gallium aluminum antimonide Ga3Al2Sb5 (R3m), (11-20) facet, 4.3 Å thick film | DFT-PBE | computed min. direct gap 1.367 eV [measured: Al0.4Ga0.6Sb (alloy, F-43m): band gap = 1.16 eV (300 K, cast ingot, p-type 8.6e17 to 2.8e18 cm-3, optical)]